- TiHg$_{2}$ (P6/mmm, No. 191), (10$\bar{1}$1) surface plane: r2SCAN+D4 E$_{surf}$ 0.9 J/m^2
- BN (boron nitride) (P6$_{3}$/mmc, No. 194), (0001) surface plane: r2SCAN E$_{surf}$ 0.1 J/m^2
- Sc$_{2}$RhIr$_{11}$Sn$_{2}$B$_{2}$ (P4mm, No. 99), (102) surface plane: r2SCAN E$_{surf}$ 2.3 J/m^2
- NaCu$_{3}$Te$_{2}$ (R3m, No. 160), (10$\bar{1}$4) surface plane: r2SCAN+rVV10 E$_{surf}$ 0.4 J/m^2
- Cr$_{3}$Mn$_{2}$ (I4/mmm, No. 139), (118) surface plane: r2SCAN+rVV10 E$_{surf}$ 2.4 J/m^2
- Fe$_{5}$SiB$_{2}$ (I4/mcm, No. 140), (112) surface plane: r2SCAN E$_{surf}$ 2.4 J/m^2
- CoSi (cobalt monosilicide) (P2$_{1}$/c, No. 14), (001) surface plane, ISPIN = 1: r2SCAN E$_{surf}$ 1.9 J/m^2
- BiAuSe$_{2}$ (C2/m, No. 12), (11$\bar{2}$) surface plane: r2SCAN+rVV10 (remark: perhaps lowered by a distortion) E$_{surf}$ 0.3 J/m^2
- Ba$_{4}$Mn$_{2}$TaSbO$_{11}$F (Cm, No. 8), (11$\bar{1}$) surface plane: r2SCAN E$_{surf}$ 0.9 J/m^2
- Sr$_{2}$Al$_{2}$HfO$_{7}$ (P$\bar{4}$2$_{1}$m, No. 113), (100) surface plane: r2SCAN E$_{surf}$ 1.3 J/m^2
- MnFe$_{2}$ (I4/mmm, No. 139), (102) surface plane: r2SCAN E$_{surf}$ 2.3 J/m^2
- Bi$_{2}$Se$_{2}$S (Pnma, No. 62), (301) surface plane: r2SCAN+rVV10 E$_{surf}$ 0.3 J/m^2
- RbAu (rubidium auride) (P6$_{3}$/mmc, No. 194), (10$\bar{1}$2) surface plane: r2SCAN E$_{surf}$ 0.2 J/m^2
- Cs$_{10}$MoAs$_{14}$O$_{2}$S$_{2}$I$_{2}$ (P1, No. 1), (101) surface plane: r2SCAN (remark: perhaps lowered by a distortion) E$_{surf}$ 0.1 J/m^2
- Cd$_{6}$GaCr$_{16}$GeAsS$_{31}$ (Cm, No. 8), (11$\bar{1}$) surface plane: r2SCAN (remark: may be polar) E$_{surf}$ 0.8 J/m^2
- CuMnS4 (P21/c), (100) surface: r2SCAN E$_{surf}$ 0.4 J/m^2